[Ge(OH)₃]⁻ anion in water, trigonal-pyramidal geometry, singlet state | ωB97M-V/SMD//B3LYP-D4 with no outer waters | Ge IAO atomic charge: 0.75 e | mean q_IAO per OH ligand: -0.58 e | partial charge on the most positive H atom from intrinsic atomic orbital analysis: 0.376 e